crystal & symmetry & system & method & remark & result \\
\hline
clean β-Ga2O3(010) slab & - & surface O atom (bonded to 2 Ga, and to Hf of the adsorbate; 0.1 Å below the adsorbate-free surface's top heavy atom) beside the adsorbed product of the step Hf(NMe2)4 → Hf(NMe2)3* + NMe2*, adsorption density 0.73 nm⁻² & r²SCAN ΔSCF on r²SCAN+rVV10 geometries & its lab check passed, but had no case like this; the surface is metastable, as it has a lower form; the product may have lower forms & O 1s BE (vs. E_vac of the adsorbate-free surface, one-point calibration to experiment) 536.81 eV; O 1s chemical shift referenced to the substrate's own O 1s line 0.47 eV; O 1s initial-state shift vs. the substrate line 0.66 eV; O 1s XPS shift due to final-state effects, measured from the substrate's own peak -0.19 eV \\
wurtzite GaN & P63mc & Be on Ga's site next to Ca on Ga's site, charge -1, spin 1/2, about C1 symmetry, nucleus: Ga with 4 N at 1.92 to 1.96 Å, 1.96 Å from the atom with the most spin & HSE06 & the sign means little, as η is near 1 & ⁶⁹Ga quadrupole coupling constant -12.8 MHz; ηQ 0.92 \\